Formula; Symmetry; Theory; Remark; Bulk over shear modulus; Longitudinal sound speed [km/s]; Transverse sound speed [km/s]; Mean sound speed [km/s]; Debye temperature [K]; Minimum lattice thermal conductivity [W/(m K)]
FeMo2Ta3; P4/mmm; r2SCAN; metallic, and in good metals electrons carry most of the heat; 2.73; 4.94; 2.45; 2.75; 326; 0.86